| crystal | symmetry | case | method | remark | result |
|---|---|---|---|---|---|
| indium gallium oxide (amorphous, 3 In per 1 Ga) | - | O atom (bonded to 4 In at 2.15 to 2.28 Å), defect-free, quenched sample 6 | r²SCAN with semicore states | such values missed their lab check; a learned potential made the glass | C_Q (e²qQ/h) of ¹⁷O 2.98 MHz |
| V2AlC | P6_3/mmc | Cl bound to the Al vacancy | r2SCAN | not checked against measurements | log10 of the vacancy concentration per host atom required to trap 50% of the Cl at 100 °C -51.9; log10 of the vacancy concentration per host atom required to trap 50% of the Cl at 400 °C -29.3; log10 of the vacancy concentration per host atom required to trap 50% of the Cl at 800 °C -18.8 |
| monoclinic HfO2 | - | H in an interstitial position complexed with a W-for-Hf substitution, net spin 1 μB at charge -2 and 0 μB at charge -3 | DD-r²SCAN | the host also self-traps holes; such values missed their lab check | PL FWHM (0 K, hole capture, initial charge -3) 0.49 eV |
| parallel bilayer of GaSe-type InS on ZrSe2 in AbC CaaC stacking | - | sites lettered from the bottom, anions in capitals, strained to a common lattice | HSE06-D3(BJ) on r²SCAN+rVV10 geometries | not checked against measurements; sensitive to the layer spacing, which this method didn't relax | energy relative to AbC AbbA stacking 129.39 meV per unit cell |
| reaction Hf(CH3)(NH3)Cp2* → Hf(NH3)Cp2* + CH3* on Hf/N-terminated HfN(100) | - | - | optB88-vdW//rev-vdW-DF2 | this method puts whole depositions too far uphill | ΔEr (each adsorbed species calculated separately) -1.21 eV |
| gaseous Ni(SiClF2)Cl | - | - | r²SCAN-D4//ωB97X-D3(BJ) | - | ΔEST (triplet minus singlet) 37.7 kJ mol⁻¹ |
| TaSi2 | P6_222 | Cd diffusing by the vacancy mechanism, on Si's site, paired with a vacancy of Si | PBEsol on r²SCAN geometries | not checked against measurements | Eb(solute–vacancy), with Eb > 0 for attraction 0.14 eV |
| InP | - | Li-for-In substitution, charge -2, Td symmetry | PBEsol at r²SCAN's lattice | - | mean bond length d_Li–P from the defect Li to its 4 nearest P atoms (64-atom host supercell, 1×1×1 k-mesh) 2.442 Å |